A neutral Te-on-Cd antisite defect (Te$_{\mathrm{Cd}}$) (site 2 of 3) in Cd$_{5}$ZnSe$_{5}$Te [P3, #143] (36-atom cell, from the pure elements) was studied in PBEsol, where its defect formation energy equals 2.71 eV.

Substitutional Ti on the In site (Ti$_{\mathrm{In}}$) (3-fold site) in In$_{3}$Se$_{4}$ [R$\bar{3}$m, #166] (1 in 12) was studied in PET-OMat-S (machine-learned potential) (remark: doubtful: it includes the strain energy of another functional's geometry), where its substitution energy E$_{sub}$ equals -1.19 eV.